r2SCAN ΔSCF on HSE06 geometries predicts that a Si atom (bonded to 4 C at 1.88 to 1.90 Å; 4.2 Å from the defect's centre; 6.8 Å into the 4H-SiC from the other interface) at interstitial H (charge +1; 7.3 Å into the 4H-SiC from the interface) in a stack of nitrided SiO2 film on a 4H-SiC(11-20) substrate (remark: atoms' shifts narrowly missed their lab check; one small model of the interface; the frozen core made Si's shifts 12% too large in test molecules) has a Si 2p BE shift (reference: mean peak position inside defect-free 4H-SiC) of 0.40 eV.